DFT results

| Compound | Space group | System | Theory | Remark | Result |
|---|---|---|---|---|---|
| wurtzite GaP | P63mc | +3% shear strain between [1-100] and [0001] | GFN1-xTB (tight binding) | - | strain-induced change in total energy 2.023 meV atom⁻¹; shear stress 0.965 GPa |
| MnFe3 | Pmma | +4.5% uniaxial strain along [100], other dimensions held | PET-OMat-S (machine-learned potential) | - | strain-induced change in total energy 19.29 meV atom⁻¹; tension-positive uniaxial stress 11.82 GPa |
| titanium | R-3m | uniaxial strain ε = -1.6% along [1-100] | PET-OMAD-S (machine-learned potential) | - | strain-induced change in total energy 0.589 meV atom⁻¹; tension-positive uniaxial stress -0.454 GPa |
| IrRuNb₂O₈ | Imm2 | biaxial ε_∥ = +0.5%, (001) plane | MACE-MPA-0 (machine-learned potential) | - | strain-induced change in total energy 0.491 meV atom⁻¹; average in-plane stress (σ_xx + σ_yy)/2 (tensile > 0) 1.358 GPa |
| TiYF₆ | Fm-3m | biaxial ε_∥ = +1%, (110) plane | PET-OMat-S (machine-learned potential) | - | strain-induced change in total energy 1.441 meV atom⁻¹; average in-plane stress (σ_xx + σ_yy)/2 (tensile > 0) 1.259 GPa |
| LaOsAl4 | Pmma | -1.2% biaxial strain in the (010) plane | DFT-r2SCAN | doubtful | strain-induced change in total energy 2.843 meV atom⁻¹ |
| MoV₂TaO₆ | R3 | biaxial ε_∥ = +1.6%, (0001) plane | DFT-PBEsol | doubtful | strain-induced change in total energy 4.416 meV atom⁻¹; average in-plane stress (σ_xx + σ_yy)/2 (tensile > 0) 4.040 GPa |
| In₅P₂Bi₂Sb | C2 | biaxial ε_∥ = +0.75%, (001) plane | DFT-r2SCAN | - | strain-induced change in total energy 0.834 meV atom⁻¹; average in-plane stress (σ_xx + σ_yy)/2 (tensile > 0) 0.516 GPa |
| Mg₆SeS₂Te₃ | P31m | biaxial ε_∥ = +0.5%, (0001) plane | DFT-r2SCAN | - | strain-induced change in total energy 0.311 meV atom⁻¹; average in-plane stress (σ_xx + σ_yy)/2 (tensile > 0) 0.383 GPa |
| V4N | Pm-3m | +1% biaxial strain in the (110) plane | MACE-MPA-0 (machine-learned potential) | - | strain-induced change in total energy 1.130 meV atom⁻¹; average in-plane stress (σ_xx + σ_yy)/2 (tensile > 0) 1.485 GPa |
| BiLaO₄ | C2/c | uniaxial strain ε = -1% along [010] | MACE-MPA-0 (machine-learned potential) | - | strain-induced change in total energy 0.545 meV atom⁻¹; tension-positive uniaxial stress -1.150 GPa |
| ordered In₀.₇₅Ga₀.₂₅S | Cm | biaxial ε_∥ = -2%, (100) plane | PET-OMat-S+D3(BJ) (machine-learned potential) | - | strain-induced change in total energy 6.265 meV atom⁻¹; average in-plane stress (σ_xx + σ_yy)/2 (tensile > 0) -2.094 GPa |